## amorphous InGaZnO4 quenched at 270 K/ps, O atom (bonded to 1 In, 1 Ga and 1 Zn; 3.46 Å from the defect) at an O vacancy holding one H (charge -1; as H on metal; the missing O was bonded to 2 In and 1 Zn; nearest metals In at 1.9 Å, In at 2.0 Å, In at 2.6 Å, Ga at 3.2 Å and Ga at 3.3 Å)
LAK on r2SCAN geometries results
remark: such values missed their lab check; a learned potential made the glass; metals trap two of the electrons, and in HSE06 such forms are almost never as stable as charge +1; includes a lasting rearrangement of the glass
quadrupole coupling C_Q of ¹⁷O: 4.04 MHz